DFT results

According to r2SCAN, Ca₂IrPdZn in Cm has a volume of 20.6 Å³/atom.
At the MACE-MPA-0 (machine-learned potential) level, AgInNi₄ in Cmmm shows a bulk modulus of 134 GPa.